The (010) surface plane of Bi4Se3S3 (Pmc21) was studied in the study of adsorption in HSE06+D4 (starting from r²SCAN+rVV10's structures), where its E_ads of CO (HSE06+D4) equals -0.19 eV.